Calculated properties

r2SCAN meta-GGA predicts that Na2TlBr3 (space group Immm) has a directionally averaged hole effective mass (harmonic mean) of 0.723 m₀. r2SCAN meta-GGA gives ordered Sr₀.₅Ca₀.₅Y₂O₄ (space group #216) a directionally averaged hole effective mass (harmonic mean) of 1.618 m₀.